First-principles data

formula & space group & case & method & remark & result \\
\hline
YIn$_2$S$_3$ & P$\bar{3}$m1, No. 164 & - & DFT-LDA & doubtful: it includes the strain energy of another functional's geometry & ΔH$_f$ -1.13 eV atom⁻¹ \\
Fe$_2$BiSbO$_8$ & Immm, No. 71 & +1.6% uniaxial deformation along [100] & HSE06 hybrid DFT & - & calculated lowest direct bandgap 2.124 eV; highest spin moment of any atom 4.210 μB; elastic strain energy 2.774 meV/atom; applied uniaxial stress (σ > 0 for tension) 4.789 GPa \\
ScZn$_3$AlO$_6$ & R3m, No. 160 & - & MACE-MPA-0 (machine-learned potential) & - & bulk modulus B$_0$ 158 GPa \\
Hg$_5$S$_2$SeTe$_2$ & R3m, No. 160 & - & GGA-PBEsol & - & lowest optical-branch frequency at the BZ center (negative for an imaginary mode) 16.02 cm⁻¹ \\
MgCu2SnTe4 & P-42m & - & GGA-PBEsol & - & average volume per atom 29.3 A^3/atom \\
Cs4TeSeS4 & Cm & - & HSE06 hybrid DFT & - & m$_e$* 0.63 m_e \\
W$_3$S$_5$Se & P3m1, No. 156 & - & r²SCAN+D3(BJ)-ATM & - & m$_e$* 0.43 m_e \\
CaZnVO4 & Imma & - & r²SCAN+D3(BJ)-ATM & - & ΔH$_f$ -2.47 eV atom⁻¹ \\